| Compound | Space group | Functional | Remark | Excess enthalpy over a mechanical mixture of P21/m HfTiO₄ and P21/m HfSiO₄ [meV atom⁻¹] |
|---|---|---|---|---|
| monoclinic Hf₂O₈SiTi | Pm, no. 6 | GGA-PBE | doubtful: it includes the strain energy of another functional's geometry | 40.84 |